According to PET-OMat-S (machine-learned potential), Ag25Ge2 (I4/mmm) (middle pair) has a pair binding energy (negative = bound) of 0.081 eV.
At the MACE-MPA-0 (machine-learned potential) level, Co3CuAu5In6 (Cm, monoclinic) (pair in the close arrangement) shows a pair binding energy (negative = bound) of 0.095 eV.
At the DFT-LDA level, In8BiAs9 (Cm, monoclinic) (middle pair) (remark: doubtful: it includes the strain energy of another functional's geometry) shows a pair binding energy (negative = bound) of -0.037 eV.
According to r²SCAN+SOC, Cd6SnSi5P9As3 (P1) (middle pair) (remark: doubtful: it includes the strain energy of another functional's geometry) has a pair binding energy (negative = bound) of -0.074 eV.
At the rVV10 level, ordered Ga7.5Al4.5Se6S5P (Cm, monoclinic) (pair in the close arrangement) shows a pair binding energy (negative = bound) of -0.711 eV.
According to SevenNet-0 (machine-learned potential), Zr13V2Ni12Al3 (Pm) (far pair) has a pair binding energy (negative = bound) of 0.523 eV.
According to DFT (PBEsol), Ga14Se7Bi2Te12 (P1, triclinic) (pair in the close arrangement) (remark: doubtful) has a pair binding energy (negative = bound) of -0.288 eV.
According to vdW-DF2, Sc4Al4SO11 (P1, triclinic) (pair in the close arrangement) (remark: doubtful: it includes the strain energy of another functional's geometry) has a pair binding energy (negative = bound) of -0.535 eV.
According to MACE-MPA-0 (machine-learned potential), Ru4SeCl9Br2 (P1, triclinic) (middle pair) (remark: doubtful: it includes the strain energy of another functional's geometry) has a pair binding energy (negative = bound) of -0.149 eV.
At the hybrid DFT (HSE06) level, Co5IrPd6 (Cm, monoclinic) (distant dopant pair) (remark: doubtful: it includes the strain energy of another functional's geometry) shows a pair binding energy (negative = bound) of 0.371 eV.
At the r²SCAN+rVV10 level, Ga19Sn2P15Sb6 (Cm, monoclinic) (distant dopant pair) (remark: doubtful) shows a pair binding energy (negative = bound) of 0.075 eV.
At the DFT-LDA level, GaSn7Si6Ge10 (P1, triclinic) (pair in the close arrangement) (remark: doubtful: it includes the strain energy of another functional's geometry) shows a pair binding energy (negative = bound) of 0.225 eV.
According to DFT (PBEsol), TiV13Co2 (Cm) (far pair) (remark: doubtful: the cells may differ in a second way, such as a distortion that only some of them made, so their differences needn't come from the stated change) has a pair binding energy (negative = bound) of -0.323 eV.
At the DFT (r2SCAN) level, Pt8GaCu7 (P2/m, monoclinic) (distant dopant pair) (remark: doubtful: the cell, or its vacuum, may be too small for this result) shows a pair binding energy (negative = bound) of 0.092 eV.
At the HISS level, Hf5CdSi4 (P4/m, tetragonal) (middle pair) (remark: doubtful: it includes the strain energy of another functional's geometry) shows a pair binding energy (negative = bound) of -0.295 eV.
According to CHGNet 0.3.0 (machine-learned potential), Zn25Cd2 (Cm) (far pair) has a pair binding energy (negative = bound) of -0.002 eV.
According to r²SCAN+rVV10, Co3Ni2ZnSi9 (C2/c) (far pair) (remark: doubtful: it includes the strain energy of another functional's geometry) has a pair binding energy (negative = bound) of 0.171 eV.
At the SOGGA level, Zr6NiSi5 (Amm2) (middle pair) (remark: doubtful: it includes the strain energy of another functional's geometry) shows a pair binding energy (negative = bound) of 0.425 eV.
At the r²SCAN+D3(BJ) level, Cd5InHg2Zn4S12 (Cm, monoclinic) (pair in the close arrangement) (remark: doubtful: it includes the strain energy of another functional's geometry) shows a pair binding energy (negative = bound) of 0.172 eV.
At the BEEF-vdW level, Bi6O3GeS5 (Cmme, orthorhombic) (middle pair) (remark: doubtful: it includes the strain energy of another functional's geometry) shows a pair binding energy (negative = bound) of 0.028 eV.
At the PET-MAD-S 1.6 (machine-learned potential) level, ordered Hf3.5Ti0.5ZnGeC2 (Aem2, orthorhombic) (distant dopant pair) shows a pair binding energy (negative = bound) of 0.054 eV.
At the DFT (PBEsol) level, Y2Sc2CdIn11 (Cm, monoclinic) (distant dopant pair) (remark: doubtful: the reference from which the result counts may be unsound) shows a pair binding energy (negative = bound) of -0.093 eV.
According to hybrid DFT (HSE06), BaNb6AgO9 (I212121, orthorhombic) (distant dopant pair) (remark: doubtful: it includes the strain energy of another functional's geometry) has a pair binding energy (negative = bound) of 0.164 eV.
At the r²SCAN+D3(BJ) level, Zr2Sn4S5ClSe6 (P3m1, trigonal) (middle pair) shows a pair binding energy (negative = bound) of 0.133 eV.